{"compound": "ordered InGe1.5Si0.5S", "space_group": "#156", "method": "r²SCAN+rVV10", "compression modulus [GPa]": 42}
{"compound": "RuGaY2O6", "space_group": "#14", "method": "r²SCAN", "compression modulus [GPa]": 206}
{"compound": "Pd3Te4", "space_group": "#166", "method": "r²SCAN+rVV10", "compression modulus [GPa]": 65}
{"compound": "zinc-blende MnSe", "method": "r²SCAN+rVV10", "compression modulus [GPa]": 54}